When the band of the bend of SiH bonded to Ge and two Si (mixed with the bend of SiH bonded to three Si; 2 modes per cell) at the reacting site after the step Cl* + H* → HCl(g) (at two bonded surface atoms (Si-Cl and Ge-H)) on Si(110) with adsorbed H covering the rest of the surface (in-plane cell area of 1.3 nm²) is calculated with r2SCAN+rVV10 (remark: the product may have lower forms), the intensity-weighted harmonic frequency ΣI_iω_i/ΣI_i is 615 1/cm and the harmonic wavenumber with deuterium substituted for hydrogen is 455 1/cm.